DFT results

formula  space group  functional  result
LuB$_{3}$O$_{6}$  Pca2$_{1}$  DFT (r2SCAN)  V/N 8.3 Å³/atom
LiBe$_{4}$N$_{3}$  P3m1  DFT (r2SCAN)  G 111 GPa; Young's modulus E 272 GPa